Simulation summary

crystal, symmetry, system, theory, remark, result, lab value
SiGe, Imm2, -1.6% biaxial strain in the (001) plane, HSE06, -, theoretical band gap Eg 0.49 eV, "Si0.5Ge0.5 (alloy, amorphous): optical gap 1.43 eV (film, hydrogenated a-Si,Ge:H, about 50 at.% Ge, magnetron sputtered, Tauc plot)"
tau-MnAl, P4/mmm, -1.6% biaxial strain in the (110) plane, r²SCAN, without LO-TO splitting, maximum zone-center phonon frequency (no LO-TO splitting) 339 cm-1, -